Simulation summary

1. V2Mo2S4TeSe3 (Pm): MACE-MPA-0 (machine-learned potential) (remark: doubtful: it includes the strain energy of another functional's geometry) energy of mixing from VMoS2Te2 and VMoS2Se2 in the R3m structure 2.523 meV/atom
2. V2Mo2S4Te3Se (Pm): r²SCAN+D3(BJ) (remark: doubtful: it includes the strain energy of another functional's geometry) energy of mixing from VMoS2Te2 and VMoS2Se2 in the R3m structure 3.970 meV/atom